Simulation summary

DFT (PBEsol) gives orthorhombic BeSiAs2 (Pna21) an electron effective mass of 0.33 mₑ.

r²SCAN+D4 gives orthorhombic MgCa2PAs (Cmc21) an electron effective mass of 0.38 mₑ.

r²SCAN+D3(BJ) predicts that CsTiO6I (P312) has an electron effective mass of 0.87 mₑ.

HSEsol+SOC gives NaScCu2Cl6 (R-3) (remark: doubtful) an electron effective mass of 2.64 mₑ.

DFT (PBEsol) predicts that Ga2Al2BP5 (R3m) has an electron effective mass of 0.23 mₑ.

LDA+U predicts that rhombohedral Cd2CsBO3Cl2 (R32) has an electron effective mass of 0.51 mₑ.

DFT (PBEsol) gives hexagonal ordered Cs0.5Rb0.5LuO2 (P-6m2) an electron effective mass of 0.50 mₑ.

DFT (PBEsol) gives cubic Rb4HI3 (Pm-3m) an electron effective mass of 0.56 mₑ.

DFT-LDA predicts that tetragonal magnesium scandium selenide MgSc2Se4 (I-42m) has an electron effective mass of 1.09 mₑ.

HSE06 hybrid DFT gives monoclinic AlInCaCl2F4 (C2) an electron effective mass of 1.46 mₑ.

HSE06 hybrid DFT predicts that Rb2CdF2Cl2 (I4/mmm) has an electron effective mass of 0.47 mₑ.

r²SCAN+rVV10 predicts that Pb5S4Se (I4/mmm) has an electron effective mass of 0.16 mₑ.